At the DFT-r2SCAN level, the N–vacancy complex (N_i–Va_Mo) in Al8Mo3 in C2/m, no. 12 (Mo(4i) vacancy, cell angle β = 101°) (remark: not checked against measurements) shows a formation energy relative to the most stable N site in the extreme Al-rich limit, where a native defect has zero formation energy of 0.00 eV, a formation energy relative to the most stable N site in the extreme Mo-rich limit, where a native defect has zero formation energy of 2.47 eV and a formation energy relative to the most stable N site, at the midpoint of the chemical potential range of 1.08 eV.
At the DFT-r2SCAN level, the N–vacancy complex (N_i–Va_Al) in vanadium trialuminide (Al3V) in I4/mmm, no. 139 (Al vacancy on the 4d site, D0_22 structure) (remark: not checked against measurements) shows a formation energy relative to the most stable N site in the extreme Al-rich limit, where a native defect has zero formation energy of 2.20 eV, a formation energy relative to the most stable N site in the extreme V-rich limit, where a native defect has zero formation energy of 0.58 eV and a formation energy relative to the most stable N site, at the midpoint of the chemical potential range of 0.99 eV.
According to DFT-r2SCAN, interstitial N next to a vacancy of Al in Al2Ti in Cmmm (vacancy on the 2b Al site, with the a axis shorter than b) (remark: not checked against measurements) has a formation energy relative to the most stable N site in the extreme Al-rich limit, where a native defect has zero formation energy of 1.57 eV, a formation energy relative to the most stable N site in the extreme Ti-rich limit, where a native defect has zero formation energy of 0.80 eV and a formation energy relative to the most stable N site, at the midpoint of the chemical potential range of 1.18 eV.
At the RPBE level, the N–vacancy complex (N_i–Va_Al) in copper dialuminide (CuAl2) in I4/mcm, no. 140 (remark: not checked against measurements) shows a formation energy relative to the most stable N site in the extreme Cu-rich limit, where a native defect has zero formation energy of 0.79 eV, a formation energy relative to the most stable N site in the extreme Al-rich limit, where a native defect has zero formation energy of 1.17 eV and a formation energy relative to the most stable N site, at the midpoint of the chemical potential range of 0.98 eV.
At the DFT-r2SCAN level, the N–vacancy complex (N_i–Va_Al) in Al5W in P6_322, no. 182 (V_Al on Wyckoff 6g) (remark: not checked against measurements; probably only metastable against splitting into two defects) shows a formation energy relative to the most stable N site in the extreme Al-rich limit, where a native defect has zero formation energy of 2.16 eV, a formation energy relative to the most stable N site in the extreme W-rich limit, where a native defect has zero formation energy of 1.63 eV and a formation energy relative to the most stable N site, at the midpoint of the chemical potential range of 1.90 eV.